r²SCAN+U gives Bi2Co2O7 (Fd-3m) a theoretical band gap of 0.00 eV.

r²SCAN+rVV10 predicts that BaLaTe2 (P6_3/mmc, no. 194) has a states at the Fermi level per eV per atom of its element (Ba 5d) of 0.62, a states at the Fermi level per eV per atom of its element (La 5d) of 1.08, a states at the Fermi level per eV per atom of its element (La 4f) of 0.18, a states at the Fermi level per eV per atom of its element (Te 5s) of 0.005 and a states at the Fermi level per eV per atom of its element (Te 5p) of 0.066.

r2SCAN gives Ti2MnCo (Fm-3m, no. 225) an elastic constant (C11) of 362 GPa, an elastic constant (C12) of 97.7 GPa and an elastic constant (C44) of 79.5 GPa.

r²SCAN+U gives Li5VO(PO4)2 (Ibam) a net magnetic moment of 0.12 μB/atom.